Calculated properties

When the point defect C_N (next to 3 Al and 1 Sc) in ordered Sc₀.₅Al₀.₅N (No. 160) (1 in 14) is calculated with PBE0, the calculated gap between filled and empty levels is 3.184 eV, the net spin moment of the cell is 1 μB and the largest spin moment on one atom is 0.376 μB. We ran HSE06@PBE on the (010) surface of SnGeO4 (Cmmm) (16.4 Å film) and found that its calculated band gap is 2.43 eV. When ordered Hf₀.₅Ti₀.₅O₂ (No. 31) is calculated with HSEsol, the calculated band gap is 4.97 eV. In experiments on Hf0.5Ti0.5O2 (orthorhombic, Pbcn), the optical gap is 3.42 eV (nanostructure, nanocrystalline sputtered film, allowed indirect transition, optical transmission). When a neutral O interstitial in Ge3Si5 (R3m) (32-atom cell, Ge-rich) is calculated with GGA-PBE, the formation energy is -1.84 eV. When a 2D sheet of Mg₂H₂O₃ (No. 164) (2 layers) is calculated with revTPSS, the ionization potential is 3.86 eV. We ran DFT-LDA on the (100) surface of Ni2GeSi (P21) (4.5 Å film) and found that its mean distance to the nearest neighbour is 2.300 Å, its distance between the film's outermost nuclei is 3.157 Å and its shortest distance between two atoms is 2.243 Å. When PbSnSSe (No. 160) is calculated with DFT-LDA (remark: without LO-TO splitting), the highest zone-center phonon frequency is 188 cm⁻¹. When Ga substituting for Hg (site 2 of 2) in CdHg3Se4 (P-42m) (under -0.5% of biaxial strain in the (001) plane, 1 in 12) is calculated with GGA-PBEsol, the lattice constant a is 6.102 Å, the lattice constant c is 6.153 Å, the mean distance from the doped site to its 4 nearest neighbours is 2.460 Å and the change in volume per atom is -0.402 %. We ran r²SCAN on a (001)-oriented film of TiSi₂ (titanium disilicide) (about 7 Å thick, with Sn for the outermost Si) and found that its density of states within about 0.2 eV of the Fermi level is 0.504 states/eV per atom. When the (110) CaF2-type platinum dialuminide surface (8.3 Å film) is calculated with optB86b-vdW, the density of states within about 0.2 eV of the Fermi level is 0.440 states/eV per atom. When the point defect Ti_Al (next to 4 P) in Al₃P₂As (No. 156) (1 in 12) is calculated with GGA-PBEsol, the calculated widest gap near the Fermi level is 0.830 eV and the calculated gap between filled and empty levels is 0.000 eV. When C substituting for P (site 1 of 2) in Pb2Ti2P3F3 (P2/m) (1 in 9) is calculated with DFT-LDA, the substitution energy is 2.31 eV.